wurtzite-stannite Cu2ZnSiSe4, missing Zn atom, in the growth limit that most favours this defect | r²SCAN with HSE06 band edges (remark: further charges may be stable) | midgap formation energy: 0.38 eV
monoclinic BaPt2P3 [P2_1/c], missing P atom, site 4e, (x, y, z) = (0.07, 0.12, 0.57), μ limit with the lowest defect E_form | r²SCAN with HSE06 band edges (remark: further charges may be stable) | midgap formation energy: 1.76 eV